DFT results

According to RPBE, a periodically ordered alloy containing 1 Sn_Si per 16 Si lattice sites in Si (space group Fd-3m) (neutral Si15Sn supercell, space group F-43m, (111)[11-2] shear, all other stress components relaxed) (remark: not checked against measurements; earlier instabilities weren't tested) has an ideal shear strength (first peak of the true stress) of 6.85 GPa, an engineering shear strain at the peak stress of 31.5 % and a change in the ideal shear strength from the pure host's of -12.2 %.
At the DFT-r2SCAN level, a periodically ordered alloy containing 1 Be_Al per 8 Al lattice sites in AlN (space group P63mc) (hexagonal wurtzite, P3m1-symmetric Al7BeN8 cell with no net charge, shear deformation in the (10-10)[-12-10] system, otherwise stress-free) (remark: not checked against measurements; earlier instabilities weren't tested) shows an ideal shear strength (first peak of the true stress) of 17.1 GPa, an engineering shear strain at the peak stress of 23.2 % and a change in the ideal shear strength from the pure host's of -14.0 %.